Simulation summary

transition-state theory on HSE06-D3(BJ)//r2SCAN+rVV10 gives the reaction O-H* + RuO4 → O-RuO3(OH)* on a-SiO$_2$ with a surface OH coverage of 4.1 per nm² (1.45 nm² periodic slab, gas held at 10 Pa) (remark: r2SCAN+rVV10 missed its lab check on sticking probabilities; one patch of a glass that a learned potential made; the slab has a lower form) an Arrhenius activation energy for reaction from the adsorbed state (250 °C) of 1.35 eV, a lg(k/s⁻¹) for the reaction starting from the adsorbed state, 250 °C of -2.0 and a log10 of the forward rate per site in s⁻¹ at 250 °C, ignoring the reverse reaction of -7.4.